{"compound": "tetragonal YLa₂Ga₃", "space_group": "P4/mmm", "method": "MACE-MPA-0 (machine-learned potential)", "elastic constant C44 [GPa]": 35.35, "Poisson's ratio (Hill average)": 0.311, "longitudinal speed of sound in a polycrystal [km/s]": 3.810, "transverse speed of sound in a polycrystal [km/s]": 1.994, "elastic Debye temperature [K]": 225.8}
{"compound": "TiWGe", "space_group": "P-62m", "method": "PET-OMAD-S (machine-learned potential)", "elastic constant C44 [GPa]": 84.09, "Poisson's ratio (Hill average)": 0.329, "longitudinal speed of sound in a polycrystal [km/s]": 5.147, "transverse speed of sound in a polycrystal [km/s]": 2.600, "elastic Debye temperature [K]": 348.8}
{"compound": "rhombohedral Ga₇P₂Bi₂Sb₃", "space_group": "R3m", "method": "SevenNet-l3i5 (machine-learned potential)", "elastic constant C44 [GPa]": 18.98, "Poisson's ratio (Hill average)": 0.302, "longitudinal speed of sound in a polycrystal [km/s]": 3.455, "transverse speed of sound in a polycrystal [km/s]": 1.839, "elastic Debye temperature [K]": 202.8}
{"compound": "tetragonal FeIr₄", "space_group": "I4/m", "method": "PET-OMat-S (machine-learned potential)", "remark": "not the ground state", "elastic constant C44 [GPa]": 244.6, "Poisson's ratio (Hill average)": 0.172, "longitudinal speed of sound in a polycrystal [km/s]": 4.968, "transverse speed of sound in a polycrystal [km/s]": 3.127, "elastic Debye temperature [K]": 427.2}
{"compound": "Cs2AgF5", "space_group": "P4/mmm", "method": "PET-MAD-S 1.6 (machine-learned potential)", "elastic constant C44 [GPa]": 9.84, "Poisson's ratio (Hill average)": 0.303, "longitudinal speed of sound in a polycrystal [km/s]": 2.665, "transverse speed of sound in a polycrystal [km/s]": 1.418, "elastic Debye temperature [K]": 168.0}
{"compound": "cubic Ti₂MoNi", "space_group": "Fm-3m", "method": "PBEsol", "elastic constant C44 [GPa]": 76.86, "Poisson's ratio (Hill average)": 0.301, "longitudinal speed of sound in a polycrystal [km/s]": 6.315, "transverse speed of sound in a polycrystal [km/s]": 3.369, "elastic Debye temperature [K]": 464.3}
{"compound": "tetragonal Y₄LaAl₅", "space_group": "P4/mmm", "method": "PET-OMat-S (machine-learned potential)", "elastic constant C44 [GPa]": 62.48, "Poisson's ratio (Hill average)": 0.277, "longitudinal speed of sound in a polycrystal [km/s]": 4.888, "transverse speed of sound in a polycrystal [km/s]": 2.714, "elastic Debye temperature [K]": 311.5}
{"compound": "Al8P7As", "space_group": "F-43m", "method": "PBEsol", "elastic constant C44 [GPa]": 58.45, "Poisson's ratio (Hill average)": 0.275, "Vickers hardness (empirical estimate) [GPa]": 6.781, "longitudinal speed of sound in a polycrystal [km/s]": 7.552, "transverse speed of sound in a polycrystal [km/s]": 4.205, "elastic Debye temperature [K]": 507.4}
{"compound": "cubic HfTiMoZn", "space_group": "F-43m", "method": "PBEsol", "elastic constant C44 [GPa]": 49.13, "Drude plasma energy (mean over directions) [eV]": 4.436, "resistivity times mean free path, ρλ (mean over directions) [10⁻¹⁶ Ω m²]": 8.879, "Poisson's ratio (Hill average)": 0.386, "longitudinal speed of sound in a polycrystal [km/s]": 4.558, "transverse speed of sound in a polycrystal [km/s]": 1.966}
{"compound": "hexagonal Ni₆SnSb", "space_group": "P-6m2", "method": "SevenNet-l3i5 (machine-learned potential)", "elastic constant C44 [GPa]": 44.31, "Poisson's ratio (Hill average)": 0.363, "longitudinal speed of sound in a polycrystal [km/s]": 4.933, "transverse speed of sound in a polycrystal [km/s]": 2.290, "elastic Debye temperature [K]": 327.8}
{"compound": "MgSnN2", "space_group": "R3m", "method": "PBEsol", "elastic constant C44 [GPa]": 43.83, "Poisson's ratio (Hill average)": 0.302, "longitudinal speed of sound in a polycrystal [km/s]": 6.223, "transverse speed of sound in a polycrystal [km/s]": 3.312, "elastic Debye temperature [K]": 456.3}
{"compound": "tetragonal Zr₂TaIn", "space_group": "P4/mmm", "method": "PET-OMat-S (machine-learned potential)", "elastic constant C44 [GPa]": 71.84, "Poisson's ratio (Hill average)": 0.347, "longitudinal speed of sound in a polycrystal [km/s]": 4.070, "transverse speed of sound in a polycrystal [km/s]": 1.970, "elastic Debye temperature [K]": 237.2}